orthorhombic YAlO3 (Imma, No. 74) by r2SCAN+D3(BJ)-ATM (remark: without LO-TO splitting) => highest-frequency Γ mode without LO–TO splitting 785 cm^-1